Simulation summary

Task: estimate the HSE result for In replacing Pb (In_Pb) in lead(IV) sulfide (PbS₂) in Pa3̄ (1 in every 16 substituted) (remark: doubtful: it includes the strain energy of another functional's geometry).
Answer: energy of substitution 0.60 eV

Q: What does MACE-MPA-0 (machine-learned potential) give for W replacing Hf (W_Hf) (site 3 of 3) in C2 Hf3 N4 Ti3 in P3m1 (1 in every 12 substituted)?
A: The energy of substitution is 2.38 eV.

Q: What does r2SCAN+rVV10 give for Au substituting for P in AgCu2PS4 in Pmn21 (1 in 4)?
A: The energy of substitution is 2.94 eV.

Task: estimate the r²SCAN result for Na substituting for Zn in LiNbO3-type ZnGeO3 in R3c (1 in 8).
Answer: energy of substitution 1.68 eV